Relaxed structures from a DFT study of Cd on Al's site at the P core of the 30° Shockley partial in AlP (F-43m)

They can include metastable forms and reference structures, such as a clean host or a free molecule. Learned potentials proposed many of the starting structures, and made any amorphous part.

Carriers that the clean core traps (288 Al and 288 P atoms, charge +2), relaxed in r2SCAN:
576
Lattice="20.7067 -18.9869 0.9243 19.6401 18.9869 -0.847 0 0 15.4947" pbc="T T T"
P 12.066 9.078 -0.36
Al 14.317 9.863 -0.252
Al 27.742 9.87 -0.308
P 16.6 5.921 -0.197
P 23.32 5.913 -0.163
Al 18.84 6.703 -0.164
Al 25.542 6.71 -0.211
P 18.815 9.073 -0.184
P 25.518 9.074 -0.226
Al 21.052 9.859 -0.177
P 14.342 12.245 -0.236
Al 16.595 13.025 -0.161
Al 23.286 13.017 -0.177
P 21.158 2.752 -0.079
Al 23.379 3.547 -0.095
Al 16.667 3.554 -0.128
P 21.054 12.229 -0.149
P 16.656 15.401 -0.084
P 23.308 15.388 -0.107
Al 18.91 16.205 -0.058
Al 14.696 0.402 0.042
Al 21.282 0.385 0.041
P 12.533 -0.445 0.128
Al 19.191 -2.769 0.164
Al 25.933 -2.776 0.242
Al 12.557 -2.819 0.272
P 28.291 -6.716 0.379
Al 10.36 -6.077 0.446
P 30.559 -3.492 0.39
Al 30.537 -5.896 0.47
P 10.397 -3.753 0.451
P 8.102 -6.764 0.567
Al 5.883 -2.796 0.678
Al 32.829 -2.732 0.777
P 5.93 -0.413 0.809
Al 3.774 0.427 0.911
P 39.789 -0.405 1.001
P 32.973 -0.358 1.111
Al 37.571 0.399 1.054
P 4.088 2.781 1.153
Al 6.364 3.549 1.221
P 6.419 5.921 1.324
Al 33.313 3.632 1.408
P 33.353 5.986 1.448
Al 8.681 6.679 1.501
P 9.252 -0.594 1.611
P 11.03 2.712 1.608
P 31.085 2.925 1.578
Al 28.876 6.774 1.612
P 28.87 9.126 1.617
Al 10.941 9.886 1.557
Al 13.27 3.544 1.724
P 13.215 5.915 1.65
P 26.671 5.932 1.718
Al 15.463 6.703 1.726
P 15.448 9.077 1.696
Al 17.693 9.861 1.75
Al 24.401 9.859 1.72
P 24.396 12.226 1.745
P 17.798 2.759 1.831
P 24.507 2.756 1.846
Al 20.031 3.546 1.847
Al 26.717 3.565 1.793
P 19.966 5.914 1.781
Al 22.198 6.702 1.774
P 22.171 9.071 1.757
P 17.708 12.236 1.777
Al 19.95 13.026 1.796
P 29.001 -0.425 1.907
P 20.001 15.4 1.872
Al 22.239 16.204 1.855
P 15.726 -0.399 2.033
P 22.418 -0.411 1.989
Al 11.359 0.383 1.982
Al 17.948 0.394 1.99
Al 24.63 0.389 1.978
P 18.088 -16.216 2.109
Al 20.328 -15.415 2.076
P 20.326 -3.562 2.109
Al 15.854 -2.767 2.135
Al 22.557 -2.778 2.119
P 20.391 -13.045 2.159
Al 22.634 -12.257 2.17
Al 15.944 -12.227 2.218
P 15.943 -9.864 2.245
P 22.654 -9.884 2.201
Al 18.177 -9.082 2.202
Al 24.899 -9.103 2.246
P 18.152 -6.714 2.188
P 24.89 -6.728 2.221
Al 20.386 -5.931 2.174
P 13.636 -3.57 2.231
P 27.09 -3.568 2.208
Al 31.055 0.651 2.167
Al 13.677 -5.939 2.268
Al 27.132 -5.942 2.292
Al 9.225 -2.898 2.301
Al 29.325 -2.752 2.252
P 29.408 -9.917 2.385
Al 11.469 -9.1 2.376
P 11.456 -6.742 2.407
P 31.668 -6.706 2.433
Al 6.982 -5.981 2.515
Al 33.927 -5.945 2.617
P 6.998 -3.616 2.565
Al 7.24 0.394 2.62
P 33.983 -3.564 2.691
Al 36.255 -2.784 2.784
P 2.744 -0.407 2.855
Al 0.535 0.404 2.9
P 36.456 -0.413 2.969
Al 34.246 0.378 3.044
P 7.543 2.714 3.143
P 34.393 2.762 3.297
Al 32.241 6.76 3.406
Al 9.825 3.457 3.481
P 9.818 5.852 3.465
P 29.997 6.035 3.534
P 12.066 9.074 3.514
Al 30.027 3.692 3.555
Al 12.063 6.685 3.566
P 25.526 9.084 3.648
Al 14.317 9.86 3.623
Al 27.749 9.889 3.568
P 14.34 12.241 3.638
P 14.406 2.752 3.699
P 27.858 2.761 3.711
Al 16.655 3.543 3.749
P 16.594 5.914 3.678
P 23.326 5.918 3.711
Al 18.836 6.701 3.71
Al 25.549 6.718 3.658
P 18.816 9.074 3.69
Al 21.054 9.863 3.696
P 21.065 12.237 3.724
Al 16.591 13.022 3.715
Al 23.3 13.03 3.696
P 21.165 2.755 3.794
Al 23.385 3.55 3.775
P 16.647 15.398 3.795
P 23.355 15.407 3.765
Al 18.897 16.201 3.819
P 19.092 -0.404 3.924
P 25.751 -0.41 3.937
Al 14.54 0.393 3.936
Al 21.306 0.389 3.917
Al 27.964 0.38 3.879
P 21.432 -16.211 4.005
Al 23.682 -15.415 4.021
Al 19.205 -2.771 4.039
P 12.28 -0.409 4.048
Al 16.981 -15.414 4.059
P 17.042 -13.041 4.137
P 23.751 -13.043 4.11
Al 19.279 -12.248 4.103
P 19.291 -9.877 4.135
Al 21.53 -9.091 4.134
P 21.512 -6.719 4.118
Al 17.036 -5.929 4.127
Al 23.753 -5.94 4.145
P 16.982 -3.562 4.068
P 23.698 -3.568 4.075
Al 25.933 -2.775 4.113
Al 26.002 -12.261 4.176
P 26.034 -9.882 4.195
Al 14.831 -9.084 4.194
P 14.809 -6.721 4.187
P 28.298 -6.706 4.249
P 30.573 -3.467 4.241
Al 12.493 -2.774 4.151
P 12.604 -9.877 4.28
Al 28.285 -9.098 4.298
Al 10.306 -5.914 4.328
Al 30.541 -5.876 4.335
P 10.258 -3.509 4.34
P 8.095 -6.735 4.443
Al 5.957 -2.793 4.546
Al 32.868 -2.764 4.63
P 6.221 -0.417 4.637
Al 3.955 0.394 4.759
Al 31.134 0.65 4.775
P 39.756 -0.41 4.887
Al 37.553 0.402 4.935
P 33.2 -0.43 5.013
P 4.117 2.763 5.018
Al 6.382 3.538 5.078
P 6.428 5.914 5.186
Al 33.348 3.64 5.258
P 33.367 5.993 5.321
Al 8.684 6.679 5.367
Al 10.941 9.889 5.427
P 10.984 2.682 5.508
P 31.142 2.906 5.464
P 13.203 5.897 5.527
Al 28.877 6.775 5.482
P 28.87 9.126 5.493
Al 13.245 3.519 5.607
Al 26.721 3.563 5.629
P 26.672 5.931 5.588
Al 15.454 6.694 5.6
Al 22.198 6.702 5.645
P 15.444 9.071 5.57
P 22.169 9.07 5.63
Al 17.69 9.858 5.623
Al 24.399 9.856 5.592
P 17.708 12.233 5.65
P 24.391 12.222 5.623
P 17.802 2.76 5.701
P 24.511 2.756 5.718
Al 20.033 3.547 5.717
P 19.966 5.915 5.653
Al 19.95 13.026 5.667
P 20.004 15.401 5.74
Al 22.243 16.209 5.716
P 15.741 -0.405 5.844
P 29.212 -0.351 5.822
Al 17.956 0.395 5.833
Al 20.323 -15.411 5.95
P 22.423 -0.409 5.876
Al 24.637 0.39 5.855
P 18.084 -16.213 5.978
P 20.391 -13.04 6.032
Al 22.632 -12.247 6.044
P 20.329 -3.559 5.99
Al 15.854 -2.772 5.991
Al 22.561 -2.776 5.995
Al 15.955 -12.222 6.088
P 15.948 -9.859 6.124
P 22.658 -9.874 6.074
Al 18.181 -9.078 6.078
Al 24.904 -9.093 6.121
P 18.154 -6.711 6.068
P 24.901 -6.715 6.094
Al 13.681 -5.945 6.123
Al 20.388 -5.929 6.051
P 13.637 -3.578 6.062
P 27.122 -3.543 6.073
Al 29.362 -2.711 6.109
Al 11.236 0.373 6.066
Al 11.47 -9.104 6.214
P 11.458 -6.748 6.211
Al 27.147 -5.925 6.161
P 29.409 -9.916 6.255
P 31.666 -6.702 6.301
Al 6.977 -5.99 6.404
Al 9.196 -2.893 6.403
Al 33.929 -5.957 6.496
P 6.975 -3.63 6.479
P 33.985 -3.578 6.574
Al 36.254 -2.787 6.666
P 2.766 -0.399 6.665
Al 0.55 0.404 6.74
Al 7.116 0.416 6.709
P 36.47 -0.415 6.879
Al 34.289 0.43 6.921
P 7.503 2.751 7.039
P 9.205 -0.584 7.082
P 34.419 2.791 7.169
P 9.81 5.867 7.34
Al 32.243 6.777 7.268
Al 9.801 3.477 7.369
Al 30.006 3.665 7.379
P 30.008 6.011 7.402
Al 12.06 6.689 7.439
P 12.065 9.078 7.385
Al 27.741 9.87 7.444
Al 25.543 6.709 7.527
P 25.519 9.073 7.521
Al 14.318 9.858 7.499
P 14.344 12.239 7.517
P 14.43 2.756 7.569
P 27.838 2.789 7.581
Al 23.381 3.548 7.643
Al 16.665 3.556 7.618
P 16.598 5.922 7.55
P 23.32 5.915 7.584
Al 18.839 6.704 7.583
P 18.814 9.074 7.564
Al 21.051 9.86 7.569
P 21.054 12.23 7.599
Al 16.596 13.022 7.59
Al 23.285 13.018 7.571
P 23.307 15.388 7.641
Al 28 0.432 7.7
P 21.159 2.753 7.667
P 16.657 15.399 7.672
Al 18.912 16.203 7.695
P 19.06 -0.4 7.801
P 25.802 -0.404 7.799
Al 14.694 0.402 7.789
Al 21.286 0.387 7.791
P 21.437 -16.211 7.873
Al 17.009 -15.403 7.936
Al 23.689 -15.416 7.882
P 16.964 -3.554 7.943
P 23.714 -3.56 7.947
Al 19.193 -2.767 7.913
P 12.532 -0.445 7.875
P 17.051 -13.033 8.011
P 23.754 -13.044 7.975
Al 26.008 -12.27 8.043
Al 19.287 -12.243 7.978
P 19.298 -9.872 8.009
Al 21.536 -9.087 8.009
P 21.521 -6.715 7.992
Al 17.026 -5.924 8.002
Al 23.761 -5.933 8.017
Al 12.556 -2.819 8.019
Al 25.953 -2.774 7.977
P 26.035 -9.889 8.066
Al 14.822 -9.076 8.066
P 14.794 -6.71 8.064
P 28.294 -6.71 8.122
P 30.559 -3.482 8.115
P 12.586 -9.85 8.152
Al 28.284 -9.104 8.17
Al 10.36 -6.077 8.193
Al 30.539 -5.892 8.209
P 10.396 -3.753 8.199
P 8.102 -6.763 8.318
Al 5.882 -2.795 8.426
Al 32.839 -2.796 8.495
P 5.93 -0.412 8.559
Al 3.773 0.427 8.662
P 33.096 -0.411 8.81
P 39.802 -0.407 8.765
Al 37.591 0.402 8.818
P 4.086 2.782 8.901
Al 6.364 3.549 8.969
Al 33.372 3.65 9.122
P 6.419 5.921 9.072
Al 31.104 0.645 9.199
P 33.361 5.996 9.186
Al 8.681 6.679 9.248
P 31.129 2.93 9.329
Al 10.941 9.885 9.302
P 9.252 -0.593 9.358
P 11.029 2.713 9.355
P 13.214 5.916 9.397
Al 28.882 6.762 9.352
P 15.447 9.077 9.448
P 28.873 9.116 9.367
Al 13.269 3.544 9.471
Al 26.705 3.575 9.509
P 19.964 5.915 9.527
P 26.671 5.938 9.462
Al 15.462 6.703 9.475
Al 22.195 6.704 9.518
P 22.169 9.072 9.503
Al 17.693 9.86 9.499
Al 24.399 9.859 9.465
P 17.709 12.235 9.527
P 24.396 12.226 9.492
Al 19.95 13.024 9.545
P 17.796 2.759 9.577
P 24.505 2.756 9.587
Al 20.028 3.547 9.591
P 20.002 15.398 9.624
Al 22.24 16.203 9.605
P 22.436 -0.407 9.734
P 29.123 -0.391 9.726
Al 11.358 0.384 9.729
Al 17.943 0.395 9.735
Al 24.653 0.392 9.714
Al 20.336 -15.412 9.826
P 15.723 -0.399 9.779
P 18.096 -16.213 9.859
P 20.395 -13.041 9.907
Al 22.638 -12.253 9.918
P 22.659 -9.879 9.948
Al 18.181 -9.078 9.948
P 18.155 -6.711 9.935
Al 20.39 -5.928 9.92
P 20.332 -3.558 9.856
Al 15.852 -2.767 9.882
Al 22.565 -2.775 9.864
Al 15.956 -12.222 9.959
P 15.946 -9.86 9.991
Al 24.904 -9.096 9.993
P 24.899 -6.718 9.968
Al 13.677 -5.94 10.014
Al 27.144 -5.934 10.037
P 13.635 -3.571 9.978
P 27.115 -3.55 9.952
Al 9.225 -2.898 10.049
Al 29.364 -2.771 10.004
P 29.407 -9.916 10.131
Al 11.47 -9.103 10.12
P 11.456 -6.745 10.154
P 31.665 -6.705 10.177
Al 6.982 -5.979 10.263
P 6.998 -3.615 10.313
Al 33.926 -5.952 10.368
P 33.973 -3.564 10.445
Al 7.242 0.394 10.368
Al 36.248 -2.79 10.535
P 2.746 -0.408 10.609
P 36.42 -0.409 10.726
Al 0.538 0.404 10.66
Al 34.237 0.447 10.783
P 7.543 2.715 10.89
P 34.402 2.801 11.047
Al 32.249 6.754 11.149
Al 9.825 3.458 11.228
P 9.818 5.853 11.212
Al 29.978 3.661 11.289
P 30.008 6.001 11.277
Al 12.063 6.685 11.313
P 12.065 9.075 11.261
Al 27.748 9.889 11.312
P 14.406 2.752 11.447
P 16.594 5.913 11.426
Al 25.543 6.721 11.402
P 18.816 9.072 11.438
P 25.524 9.086 11.393
Al 14.315 9.863 11.373
Al 21.054 9.862 11.444
P 14.336 12.247 11.392
Al 23.301 13.029 11.444
P 21.16 2.755 11.537
P 27.816 2.788 11.459
Al 16.654 3.542 11.496
Al 23.377 3.554 11.515
P 23.322 5.92 11.455
Al 18.836 6.7 11.458
P 21.066 12.236 11.472
Al 16.589 13.023 11.463
P 16.641 15.401 11.545
P 23.357 15.406 11.513
Al 27.957 0.44 11.634
Al 18.894 16.2 11.568
P 19.088 -0.405 11.665
P 25.774 -0.411 11.678
Al 14.539 0.393 11.683
Al 21.301 0.389 11.653
P 21.433 -16.211 11.758
Al 17.006 -15.401 11.81
Al 23.683 -15.415 11.77
P 16.981 -3.563 11.814
P 23.706 -3.563 11.821
Al 19.204 -2.772 11.784
P 12.279 -0.41 11.795
P 17.044 -13.032 11.886
P 23.751 -13.043 11.858
Al 26.002 -12.262 11.924
Al 19.284 -12.243 11.851
P 19.293 -9.873 11.883
P 26.032 -9.884 11.942
Al 14.83 -9.087 11.94
Al 21.533 -9.088 11.882
P 14.807 -6.724 11.934
P 21.516 -6.716 11.865
Al 17.035 -5.931 11.874
Al 23.757 -5.937 11.892
Al 12.492 -2.774 11.898
Al 25.944 -2.781 11.86
P 12.602 -9.884 12.025
Al 28.283 -9.103 12.046
P 28.292 -6.711 11.999
P 30.556 -3.491 12.007
Al 10.306 -5.915 12.075
Al 30.538 -5.902 12.09
P 10.258 -3.51 12.087
P 8.095 -6.736 12.189
Al 5.958 -2.792 12.294
Al 32.835 -2.788 12.382
P 6.224 -0.416 12.385
Al 3.96 0.394 12.508
P 39.733 -0.408 12.637
P 33.069 -0.398 12.692
Al 37.526 0.406 12.693
P 4.119 2.763 12.766
Al 6.384 3.538 12.826
P 6.428 5.914 12.934
Al 33.363 3.647 13.023
P 33.357 5.994 13.076
Al 8.685 6.679 13.115
Al 31.095 0.646 13.227
P 31.117 2.935 13.221
Al 28.874 6.768 13.226
P 28.87 9.12 13.231
Al 10.941 9.885 13.177
P 10.985 2.683 13.255
P 13.203 5.897 13.275
P 26.664 5.941 13.334
Al 15.454 6.694 13.348
P 15.444 9.071 13.318
Al 24.399 9.855 13.34
P 17.802 2.758 13.448
Al 13.246 3.519 13.355
Al 26.689 3.581 13.398
P 19.966 5.914 13.401
Al 22.197 6.701 13.393
P 22.169 9.069 13.378
Al 17.691 9.857 13.37
P 17.709 12.233 13.396
P 24.392 12.221 13.371
Al 19.951 13.025 13.414
P 24.491 2.757 13.459
Al 20.033 3.546 13.465
P 20.005 15.4 13.485
Al 22.244 16.208 13.462
P 15.74 -0.406 13.59
P 22.408 -0.412 13.608
P 29.095 -0.402 13.605
Al 17.956 0.393 13.578
Al 24.615 0.391 13.59
P 18.079 -16.213 13.735
Al 20.323 -15.412 13.701
P 20.326 -3.562 13.735
Al 15.853 -2.773 13.738
Al 22.557 -2.779 13.74
P 20.387 -13.041 13.781
Al 15.952 -12.223 13.84
Al 22.63 -12.249 13.793
P 22.655 -9.877 13.822
Al 18.178 -9.08 13.826
P 18.151 -6.713 13.814
P 24.895 -6.72 13.843
Al 20.386 -5.931 13.797
P 13.637 -3.579 13.809
P 27.106 -3.554 13.832
Al 11.238 0.373 13.814
P 15.943 -9.862 13.872
Al 24.901 -9.097 13.87
Al 13.681 -5.947 13.871
Al 27.14 -5.937 13.916
Al 29.355 -2.777 13.898
P 29.409 -9.917 14.003
Al 11.469 -9.108 13.961
P 11.458 -6.751 13.958
P 31.665 -6.706 14.055
Al 6.977 -5.99 14.15
Al 33.921 -5.94 14.246
P 6.976 -3.631 14.226
Al 9.197 -2.893 14.151
P 33.962 -3.551 14.333
Al 36.24 -2.785 14.414
P 2.764 -0.4 14.409
Al 0.547 0.404 14.482
Al 7.119 0.416 14.457
P 36.392 -0.407 14.614
Al 34.193 0.431 14.726
P 9.207 -0.585 14.83
P 7.505 2.751 14.786
P 34.392 2.792 14.937
Al 32.235 6.774 15.033
Al 9.802 3.477 15.116
P 9.811 5.866 15.088
P 29.995 6.02 15.147
Al 29.969 3.677 15.187
Al 12.06 6.689 15.187
P 14.431 2.756 15.317
P 27.806 2.786 15.325
P 19.057 -0.402 15.546
P 25.731 -0.411 15.534
Al 27.914 0.429 15.498
P 21.437 -16.213 15.621
Al 23.689 -15.417 15.63
Al 16.99 -15.407 15.691
P 23.753 -13.046 15.722
Al 19.279 -12.247 15.728
P 21.514 -6.721 15.739
Al 17.024 -5.925 15.749
P 16.963 -3.556 15.689
P 23.699 -3.568 15.694
P 17.042 -13.038 15.762
Al 26.007 -12.273 15.791
P 19.292 -9.877 15.757
P 26.033 -9.892 15.814
Al 14.82 -9.078 15.817
Al 21.531 -9.092 15.757
P 14.792 -6.712 15.811
Al 23.753 -5.94 15.767
P 12.583 -9.852 15.902
Al 28.283 -9.107 15.919
